{"formula": "antipolar orthorhombic (Pbca) HfO2 with In on 6.25% of the cation sites and compensating vacancies on 1.56% of the O sites", "case": "clamped to the polar phase's (111) plane at -2% biaxial strain, in its own lowest orientation, one quasi-random Hf30In2O63 cell", "xc": "DFT-PBEsol", "remark": "not checked against measurements", "energy difference from the polar Pca2_1 film, E − E_film(Pca2_1) [meV per formula unit]": -10.0}
{"formula": "antipolar orthorhombic (Pbca) ZrO2", "case": "clamped to the polar phase's (011) plane at -3% biaxial strain, in its own lowest orientation", "xc": "DFT-PBEsol", "remark": "not checked against measurements", "energy difference from the polar Pca2_1 film, E − E_film(Pca2_1) [meV per formula unit]": -14.4}